DFT results

crystal, space group, case, method, remark, result
Ba2CaPd3Bi4, P-4m2, "neutral Bi monovacancy (VBi) (site 3 of 3), 30-atom cell", r²SCAN+SOC, -, electronic DOS in a window of about ±0.4 eV centered on the Fermi energy 0.441 states/eV per atom
LaRhGa6, P4/mmm, "neutral Ga monovacancy (VGa) (5-fold site), 32-atom cell", r²SCAN+SOC, -, electronic DOS in a window of about ±0.4 eV centered on the Fermi energy 0.354 states/eV per atom
CuNi3Al6, Amm2, -, r²SCAN+rVV10, -, electronic DOS in a window of about ±0.4 eV centered on the Fermi energy 0.216 states/eV per atom
CaY2ZrAs4, P2/m, "La atom occupying a Ca lattice site (LaCa), 1 in 4", r²SCAN+D3(BJ)-ATM, -, electronic DOS in a window of about ±0.4 eV centered on the Fermi energy 0.144 states/eV per atom
TaRh2, P63/mmc, "neutral Rh monovacancy (VRh) (14-fold site), 36-atom cell", DFT (PBEsol), -, electronic DOS in a window of about ±0.4 eV centered on the Fermi energy 0.670 states/eV per atom
La2Pt3InGe4, P-4m2, "neutral Ge-on-Pt antisite defect (GePt) (5-fold site), 30-atom cell", AM05, -, electronic DOS in a window of about ±0.4 eV centered on the Fermi energy 0.308 states/eV per atom
Zr4C3Si, P63/mmc, "neutral C self-interstitial (C_i), 64-atom cell", hybrid DFT (HSE06), -, electronic DOS in a window of about ±0.4 eV centered on the Fermi energy 0.190 states/eV per atom
Sr2Pt3Al4Ge, P-4m2, "Ga atom occupying a Ge lattice site (GaGe), 1 in 4", DFT (PBEsol), -, electronic DOS in a window of about ±0.4 eV centered on the Fermi energy 0.485 states/eV per atom
MoCrC2, P63/mmc, "Cu atom occupying a Cr lattice site (CuCr), 1 in 8", DFT (PBEsol), doubtful, electronic DOS in a window of about ±0.4 eV centered on the Fermi energy 0.534 states/eV per atom; spin polarization near E_F -0.85 %; net spin magnetisation per cell 4.321 Bohr magnetons; largest single-site spin moment (m_max) 1.114 Bohr magnetons
Nb14ZnSn, P4/mmm, "Ta atom occupying a Nb lattice site (TaNb) (site 1 of 5), 1 in 28", DFT (PBEsol), -, electronic DOS in a window of about ±0.4 eV centered on the Fermi energy 1.042 states/eV per atom
LaAg4Zn8, C2/m, "neutral C in an interstitial position (C_i), 26-atom cell", HISS, -, electronic DOS in a window of about ±0.4 eV centered on the Fermi energy 0.337 states/eV per atom
InGa5N5Sb, P3m1, "neutral Ga monovacancy (VGa) (site 3 of 5), 36-atom cell", DFT (r2SCAN), -, electronic DOS in a window of about ±0.4 eV centered on the Fermi energy 0.294 states/eV per atom
Ru2Al3, I4/mmm, "Li atom occupying an Al lattice site (LiAl) (next to 6 Al and 8 Ru), 1 in 15", AM05, -, electronic DOS in a window of about ±0.4 eV centered on the Fermi energy 0.483 states/eV per atom
AgTaS3, Cmcm, -, DFT (PBEsol), -, electronic DOS in a window of about ±0.4 eV centered on the Fermi energy 0.073 states/eV per atom
Fr2WOCl5, I4mm, "N atom occupying an O lattice site (NO), 1 in 4", r²SCAN+rVV10, -, electronic DOS in a window of about ±0.4 eV centered on the Fermi energy 0.272 states/eV per atom
BaMg8Al4, I4/mmm, "neutral Al-on-Mg antisite defect (AlMg) (10-fold site), 52-atom cell", HISS, -, electronic DOS in a window of about ±0.4 eV centered on the Fermi energy 0.325 states/eV per atom